Calculated properties

We ran DFT-r2SCAN on Al-substituted Hf site at the (110) twin boundary of monoclinic-phase HfO₂ (substituting on the most open Hf site, charge -1, one solute atom per 1.15 nm²) (remark: not checked against measurements; no finite-size charge correction) and found that its segregation energy relative to a substitutional site in bulk HfO₂ (negative = favorable segregation) is -0.43 eV.